First-principles data

1. 1T-silicon ditelluride: r²SCAN+D3(BJ) average volume per atom 28 Å3/atom
2. cubic Sn<sub>2</sub>C [No. 225]: DFT (PBEsol) average volume per atom 20 Å3/atom